First-principles data

Formula; System; Theory; Remark; Result
amorphous oxide with a metal composition of In:Ga:Zn = 2:1:1; "O atom (bonded to 2 In, 1 Ga and 2 Zn; to 2 In, 1 Ga and 1 Zn without the defect; 1.79 Å from the defect) at an O vacancy (charge +2; the missing O was bonded to 1 In, 1 Ga and 2 Zn; nearest metals Zn at 1.9 Å, Ga at 2.0 Å, In at 2.0 Å, Zn at 2.7 Å and Zn at 3.7 Å)"; r2SCAN; "not checked against measurements; a learned potential made the glass; includes a lasting rearrangement of the glass; without the cell's charged background, about 0.2 eV higher per unit of positive charge; with the core hole its sign may differ"; "initial-state chemical shift of the O 1s binding energy from its mean in the defect-free film 0.88 eV; initial-state O 1s core-level binding energy shift relative to the same atom in the defect-free structure 1.05 eV"
amorphous InGaZnO4; "O atom (bonded to 2 In and 1 Ga; 2.81 Å from the defect) at an O vacancy (charge +2; the missing O was bonded to 2 In and 1 Ga; nearest metals Ga at 2.1 Å, In at 2.5 Å, In at 2.5 Å, Ga at 2.6 Å and Ga at 3.3 Å)"; r2SCAN; "not checked against measurements; a learned potential made the glass; without the cell's charged background, about 0.2 eV higher per unit of positive charge; with the core hole its sign may differ"; "initial-state chemical shift of the O 1s binding energy from its mean in the defect-free film -0.40 eV; initial-state O 1s core-level binding energy shift relative to the same atom in the defect-free structure 0.16 eV"
amorphous In-Ga-Zn oxide (In:Ga:Zn = 2:1:2); "O atom (bonded to 3 In; 3.73 Å from the defect) at interstitial H (charge -1; as a hydroxyl; nearest metals In at 2.6 Å, In at 2.6 Å, Zn at 2.7 Å, Zn at 2.8 Å and Zn at 3.0 Å)"; r2SCAN; "not checked against measurements; a learned potential made the glass; it may ionize in a larger cell; metals trap two of the electrons, and in HSE06 such forms are almost never as stable as charge +1; includes a lasting rearrangement of the glass; without the cell's charged background, about 0.2 eV higher per unit of positive charge; with the core hole its sign may differ"; "initial-state chemical shift of the O 1s binding energy from its mean in the defect-free film -0.04 eV; initial-state O 1s core-level binding energy shift relative to the same atom in the defect-free structure 0.11 eV"
amorphous oxide with a metal composition of In:Ga:Zn = 1:1:4; "O atom (bonded to 1 In, 1 Ga and 1 Zn; 3.71 Å from the defect) at interstitial H (charge -1; as H on metal; nearest metals Zn at 1.6 Å, Zn at 1.9 Å, Zn at 2.6 Å, Zn at 2.8 Å and Zn at 2.9 Å)"; r2SCAN; "not checked against measurements; a learned potential made the glass; usually not the lowest form at this charge; includes a lasting rearrangement of the glass; without the cell's charged background, about 0.2 eV higher per unit of positive charge; with the core hole its sign may differ"; "initial-state chemical shift of the O 1s binding energy from its mean in the defect-free film -0.10 eV; initial-state O 1s core-level binding energy shift relative to the same atom in the defect-free structure 0.14 eV"
amorphous oxide with a metal composition of In:Ga:Zn = 3:1:2; "O atom (bonded to 4 Zn; 3.40 Å from the defect) at an O vacancy holding one H (charge +1; as H on metal; the missing O was bonded to 2 In and 2 Zn; nearest metals Zn at 1.8 Å, In at 2.1 Å, In at 2.5 Å, Zn at 2.6 Å and In at 3.1 Å)"; r2SCAN; "not checked against measurements; a learned potential made the glass; without the cell's charged background, about 0.2 eV higher per unit of positive charge; with the core hole its sign may differ"; "initial-state chemical shift of the O 1s binding energy from its mean in the defect-free film 0.34 eV; initial-state O 1s core-level binding energy shift relative to the same atom in the defect-free structure -0.08 eV"
amorphous In-Ga-Zn oxide (In:Ga:Zn = 4:2:3); "O atom (bonded to 1 Ga and 2 Zn; 2.64 Å from the defect) at interstitial H (charge +1; as a hydroxyl; nearest metals Zn at 2.5 Å, Zn at 2.5 Å, In at 2.5 Å, Ga at 2.8 Å and Ga at 2.8 Å)"; r2SCAN; "not checked against measurements; a learned potential made the glass; without the cell's charged background, about 0.2 eV higher per unit of positive charge; with the core hole its sign may differ"; "initial-state chemical shift of the O 1s binding energy from its mean in the defect-free film 0.10 eV; initial-state O 1s core-level binding energy shift relative to the same atom in the defect-free structure 0.05 eV"
a-Ga-Zn-O (cation ratio Ga:Zn = 1:2); "O atom (bonded to 3 Ga and 1 Zn; 3.80 Å from the defect) at interstitial H (charge +1; as a hydroxyl; nearest metals Ga at 2.4 Å, Zn at 2.5 Å, Zn at 2.5 Å, Zn at 2.6 Å and Zn at 2.8 Å)"; r2SCAN; "not checked against measurements; a learned potential made the glass; includes a lasting rearrangement of the glass; without the cell's charged background, about 0.2 eV higher per unit of positive charge; with the core hole its sign may differ"; "initial-state chemical shift of the O 1s binding energy from its mean in the defect-free film 0.63 eV; initial-state O 1s core-level binding energy shift relative to the same atom in the defect-free structure -0.02 eV"
a-In-Zn-O (cation ratio In:Zn = 5:1); "O atom (bonded to 3 In and 1 Zn; 2.61 Å from the defect) at an O vacancy holding two H (charge 0; as two H on metals; the missing O was bonded to 4 In and 1 Zn; nearest metals Zn at 1.7 Å, In at 2.4 Å, In at 2.6 Å, In at 2.7 Å and In at 2.7 Å)"; r2SCAN; "not checked against measurements; a learned potential made the glass; with the core hole its sign may differ"; "initial-state chemical shift of the O 1s binding energy from its mean in the defect-free film -0.25 eV; initial-state O 1s core-level binding energy shift relative to the same atom in the defect-free structure 0.09 eV"
a-In-Zn-O (cation ratio In:Zn = 1:1); O atom (neighbours Zn at 2.01 Å (which has 4 O), In at 2.12 Å (5 O), In at 2.24 Å (5 O)), defect-free quenched configuration #1; r2SCAN; "not checked against measurements; a learned potential made the glass"; initial-state chemical shift of the O 1s binding energy from its mean in the defect-free film 0.15 eV
amorphous oxide with a metal composition of In:Ga:Zn = 1:2:1; "O atom (bonded to 1 In, 1 Ga and 1 Zn; 3.45 Å from the defect) at interstitial H (charge -1; as H on metal; nearest metals Zn at 1.8 Å, In at 1.9 Å, Zn at 2.8 Å, Ga at 3.0 Å and Zn at 3.2 Å)"; r2SCAN; "not checked against measurements; a learned potential made the glass; usually not the lowest form at this charge; includes a lasting rearrangement of the glass; without the cell's charged background, about 0.2 eV higher per unit of positive charge; with the core hole its sign may differ"; "initial-state chemical shift of the O 1s binding energy from its mean in the defect-free film -0.18 eV; initial-state O 1s core-level binding energy shift relative to the same atom in the defect-free structure 0.12 eV"
amorphous oxide with a metal composition of In:Ga:Zn = 1:3:2; "O atom (bonded to 2 In, 1 Ga and 1 Zn; 3.68 Å from the defect) at interstitial H (charge +1; as a hydroxyl; nearest metals Zn at 2.5 Å, In at 2.5 Å, Ga at 2.5 Å, Zn at 2.6 Å and In at 2.7 Å)"; r2SCAN; "not checked against measurements; a learned potential made the glass; without the cell's charged background, about 0.2 eV higher per unit of positive charge; with the core hole its sign may differ"; "initial-state chemical shift of the O 1s binding energy from its mean in the defect-free film 0.51 eV; initial-state O 1s core-level binding energy shift relative to the same atom in the defect-free structure 0.03 eV"
amorphous In-Ga-Zn oxide (In:Ga:Zn = 1:3:6); "O atom (bonded to 1 In, 1 Ga and 2 Zn; 3.66 Å from the defect) at an O vacancy (charge +2; the missing O was bonded to 4 Zn; nearest metals Zn at 2.2 Å, Zn at 2.3 Å, Zn at 2.5 Å, Zn at 2.6 Å and Zn at 2.7 Å)"; r2SCAN; "not checked against measurements; a learned potential made the glass; without the cell's charged background, about 0.2 eV higher per unit of positive charge; with the core hole its sign may differ"; "initial-state chemical shift of the O 1s binding energy from its mean in the defect-free film 0.09 eV; initial-state O 1s core-level binding energy shift relative to the same atom in the defect-free structure 0.15 eV"
amorphous Ga2O3 (a-Ga2O3); "O atom (bonded to 3 Ga; 3.05 Å from the defect) at an O vacancy holding two H (charge +2; as one H on metal and a hydroxyl; the missing O was bonded to 4 Ga; nearest metals Ga at 1.8 Å, Ga at 2.1 Å, Ga at 2.2 Å, Ga at 2.4 Å and Ga at 3.3 Å)"; r2SCAN; "not checked against measurements; a learned potential made the glass; without the cell's charged background, about 0.2 eV higher per unit of positive charge; with the core hole its sign may differ"; "initial-state chemical shift of the O 1s binding energy from its mean in the defect-free film 0.36 eV; initial-state O 1s core-level binding energy shift relative to the same atom in the defect-free structure 0.30 eV"
amorphous oxide with a metal composition of In:Ga:Zn = 5:1:6; "O atom (bonded to 2 In, 1 Ga and 1 Zn; 3.19 Å from the defect) at interstitial H (charge -1; as H on metal; nearest metals In at 1.9 Å, In at 2.0 Å, In at 2.2 Å, Zn at 2.9 Å and In at 3.5 Å)"; r2SCAN; "not checked against measurements; a learned potential made the glass; usually not the lowest form at this charge; includes a lasting rearrangement of the glass; without the cell's charged background, about 0.2 eV higher per unit of positive charge; with the core hole its sign may differ"; "initial-state chemical shift of the O 1s binding energy from its mean in the defect-free film 0.58 eV; initial-state O 1s core-level binding energy shift relative to the same atom in the defect-free structure -0.06 eV"
a-In-Ga-O (cation ratio In:Ga = 1:2); "O atom (bonded to 2 In and 1 Ga; 3.23 Å from the defect) at an O vacancy (charge 0; the missing O was bonded to 4 In; nearest metals In at 1.9 Å, In at 2.1 Å, In at 2.2 Å, Ga at 3.3 Å and In at 3.6 Å)"; r2SCAN; "not checked against measurements; a learned potential made the glass; with the core hole its sign may differ"; "initial-state chemical shift of the O 1s binding energy from its mean in the defect-free film 0.27 eV; initial-state O 1s core-level binding energy shift relative to the same atom in the defect-free structure 0.05 eV"
amorphous In-Ga-Zn oxide (In:Ga:Zn = 2:2:1); "O atom (bonded to 2 In, 1 Ga and 1 Zn; 2.77 Å from the defect) at interstitial H (charge -1; as H on metal; nearest metals In at 1.8 Å, In at 2.0 Å, Ga at 2.8 Å, In at 3.1 Å and Zn at 3.2 Å)"; r2SCAN; "not checked against measurements; a learned potential made the glass; usually not the lowest form at this charge; without the cell's charged background, about 0.2 eV higher per unit of positive charge; with the core hole its sign may differ"; "initial-state chemical shift of the O 1s binding energy from its mean in the defect-free film 0.28 eV; initial-state O 1s core-level binding energy shift relative to the same atom in the defect-free structure -0.34 eV"